Relaxed structures from a DFT study of Ru (Fm-3m); in shear on (111) along [1-10]

They can include metastable forms, forms that only their symmetry keeps from distorting, and reference structures, such as a clean host or a free molecule. Many lattices were held, and may come from another functional.

The crystal (Ru), relaxed in r2SCAN with its shear strain held at 1.4% and its other strains free:
{"group": "P-1", "cell": {"a": 2.663, "b": 2.672, "c": 2.676, "alpha": 119.83, "beta": 119.48, "gamma": 90.4}, "sites": [["Ru", "1a", 0, 0, 0]]}

The crystal (Ru), relaxed in r2SCAN with its shear strain held at 3.5% and its other strains free:
{"group": "P-1", "cell": {"a": 2.644, "b": 2.665, "c": 2.676, "alpha": 119.57, "beta": 118.69, "gamma": 91.02}, "sites": [["Ru", "1a", 0, 0, 0]]}

The crystal (Ru), relaxed in r2SCAN with its shear strain held at 7% and its other strains free:
{"group": "P-1", "cell": {"a": 2.615, "b": 2.655, "c": 2.676, "alpha": 119.2, "beta": 117.29, "gamma": 92.07}, "sites": [["Ru", "1a", 0, 0, 0]]}

The crystal (Ru), relaxed in r2SCAN with its shear strain held at 10.5% and its other strains free:
{"group": "P-1", "cell": {"a": 2.59, "b": 2.648, "c": 2.675, "alpha": 118.9, "beta": 115.81, "gamma": 93.16}, "sites": [["Ru", "1a", 0, 0, 0]]}

The crystal (Ru), relaxed in r2SCAN with its shear strain held at 14% and its other strains free:
{"group": "P-1", "cell": {"a": 2.571, "b": 2.641, "c": 2.674, "alpha": 118.63, "beta": 114.23, "gamma": 94.34}, "sites": [["Ru", "1a", 0, 0, 0]]}

The crystal (Ru), relaxed in r2SCAN with its shear strain held at 17.5% and its other strains free:
{"group": "P-1", "cell": {"a": 2.556, "b": 2.636, "c": 2.673, "alpha": 118.39, "beta": 112.59, "gamma": 95.57}, "sites": [["Ru", "1a", 0, 0, 0]]}

The crystal (Ru), relaxed in r2SCAN with its shear strain held at 24.5% and its other strains free:
{"group": "P-1", "cell": {"a": 2.544, "b": 2.632, "c": 2.665, "alpha": 118.11, "beta": 109.0, "gamma": 98.58}, "sites": [["Ru", "1a", 0, 0, 0]]}

The crystal (Ru), relaxed in r2SCAN with its shear strain held at 21% and its other strains free:
{"group": "P-1", "cell": {"a": 2.547, "b": 2.633, "c": 2.669, "alpha": 118.24, "beta": 110.83, "gamma": 96.97}, "sites": [["Ru", "1a", 0, 0, 0]]}

The crystal (Ru), relaxed in PBEsol with its shear strain held at 1.4% and its other strains free:
{"group": "P-1", "cell": {"a": 2.652, "b": 2.66, "c": 2.665, "alpha": 119.82, "beta": 119.49, "gamma": 90.4}, "sites": [["Ru", "1a", 0, 0, 0]]}

The crystal (Ru), relaxed in PBEsol with its shear strain held at 3.5% and its other strains free:
{"group": "P-1", "cell": {"a": 2.633, "b": 2.654, "c": 2.665, "alpha": 119.57, "beta": 118.69, "gamma": 91.02}, "sites": [["Ru", "1a", 0, 0, 0]]}

The crystal (Ru), relaxed in PBEsol with its shear strain held at 7% and its other strains free:
{"group": "P-1", "cell": {"a": 2.604, "b": 2.644, "c": 2.665, "alpha": 119.2, "beta": 117.29, "gamma": 92.09}, "sites": [["Ru", "1a", 0, 0, 0]]}

The crystal (Ru), relaxed in PBEsol with its shear strain held at 10.5% and its other strains free:
{"group": "P-1", "cell": {"a": 2.58, "b": 2.637, "c": 2.664, "alpha": 118.93, "beta": 115.78, "gamma": 93.18}, "sites": [["Ru", "1a", 0, 0, 0]]}

The crystal (Ru), relaxed in PBEsol with its shear strain held at 14% and its other strains free:
{"group": "P-1", "cell": {"a": 2.561, "b": 2.631, "c": 2.662, "alpha": 118.65, "beta": 114.2, "gamma": 94.37}, "sites": [["Ru", "1a", 0, 0, 0]]}

The crystal (Ru), relaxed in PBEsol with its shear strain held at 17.5% and its other strains free:
{"group": "P-1", "cell": {"a": 2.546, "b": 2.626, "c": 2.661, "alpha": 118.42, "beta": 112.55, "gamma": 95.61}, "sites": [["Ru", "1a", 0, 0, 0]]}

The crystal (Ru), relaxed in PBEsol with its shear strain held at 24.5% and its other strains free:
{"group": "P-1", "cell": {"a": 2.535, "b": 2.621, "c": 2.653, "alpha": 118.16, "beta": 108.95, "gamma": 98.64}, "sites": [["Ru", "1a", 0, 0, 0]]}

The crystal (Ru), relaxed in PBEsol with its shear strain held at 21% and its other strains free:
{"group": "P-1", "cell": {"a": 2.538, "b": 2.623, "c": 2.657, "alpha": 118.27, "beta": 110.78, "gamma": 97.02}, "sites": [["Ru", "1a", 0, 0, 0]]}

The crystal (Ru), relaxed in RPBE with its shear strain held at 1.4% and its other strains free:
{"group": "P-1", "cell": {"a": 2.694, "b": 2.703, "c": 2.707, "alpha": 119.83, "beta": 119.48, "gamma": 90.4}, "sites": [["Ru", "1a", 0, 0, 0]]}

The crystal (Ru), relaxed in RPBE with its shear strain held at 3.5% and its other strains free:
{"group": "P-1", "cell": {"a": 2.675, "b": 2.696, "c": 2.707, "alpha": 119.58, "beta": 118.69, "gamma": 91.01}, "sites": [["Ru", "1a", 0, 0, 0]]}

The crystal (Ru), relaxed in RPBE with its shear strain held at 7% and its other strains free:
{"group": "P-1", "cell": {"a": 2.646, "b": 2.687, "c": 2.707, "alpha": 119.22, "beta": 117.28, "gamma": 92.07}, "sites": [["Ru", "1a", 0, 0, 0]]}

The crystal (Ru), relaxed in RPBE with its shear strain held at 10.5% and its other strains free:
{"group": "P-1", "cell": {"a": 2.621, "b": 2.679, "c": 2.706, "alpha": 118.93, "beta": 115.78, "gamma": 93.17}, "sites": [["Ru", "1a", 0, 0, 0]]}

The crystal (Ru), relaxed in RPBE with its shear strain held at 14% and its other strains free:
{"group": "P-1", "cell": {"a": 2.602, "b": 2.674, "c": 2.705, "alpha": 118.67, "beta": 114.2, "gamma": 94.35}, "sites": [["Ru", "1a", 0, 0, 0]]}

The crystal (Ru), relaxed in RPBE with its shear strain held at 17.5% and its other strains free:
{"group": "P-1", "cell": {"a": 2.587, "b": 2.668, "c": 2.704, "alpha": 118.45, "beta": 112.55, "gamma": 95.59}, "sites": [["Ru", "1a", 0, 0, 0]]}

The crystal (Ru), relaxed in RPBE with its shear strain held at 24.5% and its other strains free:
{"group": "P-1", "cell": {"a": 2.577, "b": 2.665, "c": 2.698, "alpha": 118.21, "beta": 108.95, "gamma": 98.6}, "sites": [["Ru", "1a", 0, 0, 0]]}

The crystal (Ru), relaxed in RPBE with its shear strain held at 21% and its other strains free:
{"group": "P-1", "cell": {"a": 2.579, "b": 2.666, "c": 2.701, "alpha": 118.31, "beta": 110.78, "gamma": 97.0}, "sites": [["Ru", "1a", 0, 0, 0]]}
